Computed values

Ga5NiSr2Si [Cmcm]
functional: r²SCAN
mass density: 5.61 g/cm3
decomposition energy (negative if stable): 43 meV per atom
cohesive energy Ec: 3.51 eV/atom
DOS(EF): 0.39 per eV per atom

Ag3Cs3As2 [R-3m]
functional: r2SCAN+rVV10
mass density: 5.63 g/cm3
decomposition energy (negative if stable): -42 meV per atom
cohesive energy Ec: 2.69 eV/atom

W4YB [P6/mmm]
functional: r²SCAN
mass density: 13.62 g/cm3
decomposition energy (negative if stable): 306 meV per atom
cohesive energy Ec: 6.89 eV/atom
DOS(EF): 0.76 per eV per atom

ZnMn3N [P2_1/m]
functional: r²SCAN
mass density: 6.57 g/cm3
cohesive energy Ec: 3.52 eV/atom
DOS(EF): 0.567 per eV per atom